First-principles data

| Crystal | Symmetry | Theory | Result |
|---|---|---|---|
| Mg5O30Ti13 | Cm, #8 | r2SCAN+U shifted to the HSE06 gap | n (λ = 589 nm, E at 32° to c) 1.92; refractive index nb at 589 nm 2.00; index of refraction at 26° to the a-axis for a wavelength of 589 nm 2.10 |
| BaS5U2 | P21/c, #14 | r2SCAN shifted to the HSE06 gap | n (λ = 589 nm, E at 8° to c) 2.89; refractive index nb at 589 nm 3.07; refractive index n for 589 nm light polarised nearly normal to the b–c plane 3.14 |